* beta-manganese(II) sulfide(211) surface: r2SCAN+rVV10 surface energy γ 1.00 J m-2
* calcium tin telluride (CaSn3Te4) (space group R3m, no. 160): r²SCAN electronic dielectric constant 32.14
* SrCrO4 (space group I41/a), temperature: 300: HSE06 lattice part of the thermal conductivity parallel to c at 300 K (Boltzmann transport theory, HSE06 hybrid DFT) 1.65 W/(m·K)
* Hg2GaTe3Br (space group P21, no. 4), temperature: 300: Boltzmann equation in r2SCAN+rVV10 direction-averaged lattice thermal conductivity κL at 300 K from dispersion-corrected r2SCAN 0.40 W/(m·K), r2SCAN BTE phonon thermal conductivity κph in the direction of poorest heat conduction at 300 K 0.35 W/(m·K), ratio of largest to smallest principal lattice thermal conductivity at 300 K from the phonon Boltzmann equation at the r²SCAN level 1.38, mean relative phonon linewidth at 300 K (BTE, r2SCAN) 4.78 %, Wigner coherence term as a fraction of the total lattice thermal conductivity at 300 K (r2SCAN, Boltzmann transport) 18.13 %
* intermetallic KCuZn12 (space group Fm-3c, no. 226): r²SCAN modulus of rigidity 50 GPa, Young's modulus E 124 GPa
* KInSiTe4 (space group I222, no. 23): r²SCAN ρ 4.28 g/cm^3, E_compound − E_competing phases -8 meV/atom, cohesive energy 2.99 eV per atom
* calcium thulium magnesium sulfide (CaTm5MgS8) (space group Immm, no. 71): PBEsol with Hubbard-I f levels calculated band gap in the Hubbard-I approximation (zero or set by a 4f level) 0.00 eV
* BiIn3Te2 (space group P-3m1): r2SCAN+rVV10 ρ 7.53 g/cm^3, E_compound − E_competing phases 40 meV/atom, cohesive energy 2.85 eV per atom, electronic density of states at the Fermi level N(EF) 0.30 per eV per atom